[PBEsol+DMFT at 600 K] Nb₄N₅ (I4/m), double counting: following, bands: pbesol, kelvin: 600: sensitivity of the electrical resistivity to a factor-of-ten decrease in the assumed scattering rate = 87 %